Calculated properties

formula  space group  functional  incompressibility [GPa]
Co₂O₃  Pbcn, No. 60  r2SCAN+U  280
YAuAl  Pnma, No. 62  r2SCAN meta-GGA  101
Sc₂TeS  R3m, No. 160  r2SCAN meta-GGA  86
Cs2NaTbCl6  Fm-3m  r2SCAN+rVV10  25
Y₂IrIn₈  P4/mmm, No. 123  r2SCAN meta-GGA  73
SrPdIn₃  I4mm, No. 107  r2SCAN meta-GGA  57
TlAgTe  Pnma, No. 62  r2SCAN+rVV10  44
V₃Ru₄Ga  Pmmm, No. 47  r2SCAN meta-GGA  251